Calculated properties

We ran EV93 on the (11-20) facet of PtNiAgAl3 in P3m1 (8.6 Å film) and found that its electron work function is 3.95 eV.
When the (001) facet of BaAsF in Cmcm (8.7 Å film) is calculated with PBEsol, the electron work function is 3.13 eV.
We ran r2SCAN on the (001) facet of ZrGe3 in Cmcm (9.6 Å film) and found that its electron work function is 4.32 eV.
We ran PBEsol on the (110) facet of IrRhZnSi in F-43m (8.4 Å film) and found that its electron work function is 5.13 eV.
When the (100) facet of TiCo in Pnma (10.4 Å film) is calculated with HSE06, the electron work function is 3.41 eV.
We ran r2SCAN on the (101) surface of Y3AgZn2 in P4/mmm (13.4 Å film) and found that its electron work function is 3.39 eV.
We ran PBEsol on the (100) facet of HfNbAu in P4/nmm (5.1 Å film) and found that its electron work function is 3.82 eV.
We ran HSE06 on the (110) facet of Ta2VW3 in P4/mmm (8.9 Å film) and found that its electron work function is 4.94 eV.